reaction Rh(acac)(CO)2* → Rh(CO)2* + acac* on Rh(111) precovered with 1.3 acac per nm², 1.57 nm² cell, acac: acetylacetonate
functional: rev-vdW-DF2
Rh-O distance in the transition state (breaking bond): 3.00 Å
magnitude of the transition state's imaginary frequency (rigid slab): 46 cm-1
net Bader charge on the adsorbate in the transition state: -0.75 e
zero-point correction to the forward barrier: -0.07 eV